## O-Mo(NtBu)2(NMe2)* on amorphous HfO₂ (6.7 OH nm⁻²) formed from (tBuN)2(NMe2)2Mo and O-H* by HNMe2 elimination, reaction Mo(NtBu)2(NMe2)* + H2 → MoH(NtBu)(NHtBu)(NMe2)*, 2.39 nm² cell
r²SCAN+rVV10 results
remark: not checked against measurements; one patch of a glass that a learned potential made; other bonds change too; the reference surface relaxed to a lower form
Ea from the adsorbed state: 1.31 eV
ΔE‡ relative to the separated reactants: 1.23 eV
ΔE_rxn (separated reactants → adsorbed products): 0.00 eV